Computed values

crystal & system & method & remark & result \\
\hline
polar orthorhombic (Pca21) Hf0.5Zr0.5O2 with Gd on 6.25% of the cation sites and compensating vacancies on 1.56% of the O sites & coherently strained (111) film, +1% biaxial, disorder represented by one Hf15Zr15Gd2O63 quasirandom cell, single ferroelectric domain, 1-axis long, 3-axis parallel to the fluorite-referenced polarization & DFT (LDA) & not checked against measurements & elastic constant C11 369 GPa; elastic constant C22 380 GPa; elastic constant C33 372 GPa; elastic constant C23 126 GPa; elastic constant C13 119 GPa; elastic constant C12 149 GPa \\
wurtzite AlN with Mg on 25% of the cation sites and Zr on 25% of the cation sites, with the dopants filling whole columns along c & stress-free, Al24Mg12Zr12N48 cell, single domain & DFT-HSE06 & not checked against measurements & elastic constant C11 286 GPa; elastic constant C12 145 GPa; elastic constant C13 117 GPa; elastic constant C33 203 GPa; elastic constant C44 104 GPa \\